DFT results

Sr4InSn3 (Pmm2) / DFT-r2SCAN / states at Fermi level with spin-orbit coupling: 0.26 per eV per atom
C₁₃H₁₃FO₄ (P2₁) / r²SCAN+rVV10 / electron effective mass: 4.50 m_e
Pb₂HgO₂F₂ (C2/m) / DFT-r2SCAN / hole density of states mass: 2.0 m_e / effective density of valence states at 300 K: 6.8e+19 per cm³ / distance to the next valence band: 1.07 eV
BaIr2Sn2 (P4/nmm) / DFT-r2SCAN / wavelength (dip in reflectance): 630 nm / reflectance (dip in reflectance): 49 %
CrRh₄ (I4/mmm) / DFT-r2SCAN / magnetic moment: 0.00 μB/atom
CrIrP (Pnma) / DFT-r2SCAN / nearest neighbours (Ir–P): 2.28 Å / nearest neighbours (Cr–P): 2.54 Å
Y₆Mg₅In (Cmmm) / DFT-r2SCAN / interband ε2 (0.5 eV): 24 / interband ε2 (0.75 eV): 21 / interband ε2 (1 eV): 17 / interband ε2 (1.25 eV): 20 / interband ε2 (1.5 eV): 25 / interband ε2 (2 eV): 18
Mn₂BrCl₃ (C2/m) / r²SCAN+U+rVV10 / electron effective mass: 1.90 m_e